{"formula": "HfTe5", "sg": "Cmcm", "xc": "r²SCAN", "shear modulus [GPa]": 10, "Young's modulus [GPa]": 25}
{"formula": "L12 Ni₃Mn", "xc": "r²SCAN", "shear modulus [GPa]": 100, "Young's modulus [GPa]": 254}
{"formula": "Ho2Cu2Zn", "sg": "P4/mbm", "xc": "r²SCAN", "shear modulus [GPa]": 17, "Young's modulus [GPa]": 47}
{"formula": "Ir₅Hf₃B₂", "sg": "P4/mbm, No. 127", "xc": "r²SCAN+rVV10", "shear modulus [GPa]": 143, "Young's modulus [GPa]": 367}
{"formula": "Y3InN2", "sg": "P63/mmc", "xc": "r²SCAN", "shear modulus [GPa]": 71, "Young's modulus [GPa]": 174}
{"formula": "RhY₁₁F₃₆", "sg": "P1, No. 1", "xc": "r²SCAN", "shear modulus [GPa]": 46, "Young's modulus [GPa]": 121}
{"formula": "SmCuZnAs2", "sg": "P3m1", "xc": "r²SCAN", "shear modulus [GPa]": 32, "Young's modulus [GPa]": 85}
{"formula": "MgPrSi₂", "sg": "I4₁/amd, No. 141", "xc": "r²SCAN", "shear modulus [GPa]": 58, "Young's modulus [GPa]": 138}
{"formula": "YBaLiO₃", "sg": "Cmcm, No. 63", "xc": "r²SCAN+rVV10", "shear modulus [GPa]": 52, "Young's modulus [GPa]": 134}
{"formula": "Ca₅Sb₃", "sg": "P6₃/mcm, No. 193", "xc": "r²SCAN", "shear modulus [GPa]": 27, "Young's modulus [GPa]": 66}
{"formula": "Nb₃KO₈", "sg": "Cmcm, No. 63", "xc": "r²SCAN", "shear modulus [GPa]": 26, "Young's modulus [GPa]": 68}
{"formula": "H₁₂O₄HfOsF₁₂", "sg": "P-1, No. 2", "xc": "r²SCAN+rVV10", "shear modulus [GPa]": 10, "Young's modulus [GPa]": 24}
{"formula": "Sb₂O₉S₂", "sg": "P4₁2₁2, No. 92", "xc": "r²SCAN+rVV10", "shear modulus [GPa]": 19, "Young's modulus [GPa]": 47}
{"formula": "Ti2FeRu2Rh3B2", "sg": "Pbam", "xc": "r²SCAN", "shear modulus [GPa]": 126, "Young's modulus [GPa]": 324}
{"formula": "TaCuRb₂Te₄", "sg": "Fddd, No. 70", "xc": "r²SCAN+rVV10", "shear modulus [GPa]": 7, "Young's modulus [GPa]": 18}
{"formula": "ScPS₄", "sg": "P-1, No. 2", "xc": "r²SCAN+rVV10", "shear modulus [GPa]": 15, "Young's modulus [GPa]": 37}
{"formula": "TaTe4", "sg": "P4/mcc", "xc": "r²SCAN", "shear modulus [GPa]": 23, "Young's modulus [GPa]": 58}
{"formula": "Zr₄CaSe₈", "sg": "R-3m, No. 166", "xc": "r²SCAN", "shear modulus [GPa]": 28, "Young's modulus [GPa]": 67}
{"formula": "Sr₃P₂O₈", "sg": "C2/c, No. 15", "xc": "r²SCAN", "shear modulus [GPa]": 33, "Young's modulus [GPa]": 84}
{"formula": "W15RhC16", "sg": "Fmm2", "xc": "r²SCAN", "shear modulus [GPa]": 285, "Young's modulus [GPa]": 690}
{"formula": "LuRbSe₂", "sg": "R-3m, No. 166", "xc": "r²SCAN", "shear modulus [GPa]": 26, "Young's modulus [GPa]": 65}
{"formula": "Cu8NiGa7O16", "sg": "P1", "xc": "r²SCAN", "shear modulus [GPa]": 36, "Young's modulus [GPa]": 96}
{"formula": "VZrGe", "sg": "I4/mmm, No. 139", "xc": "GGA-PBEsol", "shear modulus [GPa]": 78, "Young's modulus [GPa]": 200}
{"formula": "Ga2AlAsSe3", "sg": "P1", "xc": "r²SCAN", "shear modulus [GPa]": 30, "Young's modulus [GPa]": 74}